DFT results

[PBE] LiMgPdSb [F-43m, no. 216]: ΔE_f = -0.56 eV/atom
[r²SCAN] Nb2WCN2 [P3m1, no. 156]: ΔE_f = -0.89 eV/atom
[LAK] A15 V3Sn [Pm-3n, no. 223] (remark: doubtful: it includes the strain energy of another functional's geometry): ΔE_f = -0.01 eV/atom [expt.: formation enthalpy = -66.9 kJ/mol (cubic, 298 K)]
[PET-OMAD-S (machine-learned potential)] TiTaAg2 [P-6m2]: ΔE_f = 0.18 eV/atom
[r²SCAN] Ti2CuAl [P4/mmm]: ΔE_f = -0.27 eV/atom
[PBEsol] K4Br3F [Pm-3m, no. 221]: ΔE_f = -1.97 eV/atom
[PET-OMat-S (machine-learned potential)] NbMo2CN2 [P-6m2, no. 187]: ΔE_f = -0.64 eV/atom
[LDA] VWN [P4/nmm, no. 129] (remark: doubtful: it includes the strain energy of another functional's geometry): ΔE_f = -0.76 eV/atom
[PBE] CoNiSi4 [P4/mmm, no. 123]: ΔE_f = -0.45 eV/atom
[MACE-MPA-0 (machine-learned potential)] TaNbN2 [P-6m2, no. 187]: ΔE_f = -1.09 eV/atom
[PBEsol] TiNbAlC [P-6m2]: ΔE_f = -0.71 eV/atom
[PBEsol] AlTiCN [R3m, no. 160]: ΔE_f = -0.90 eV/atom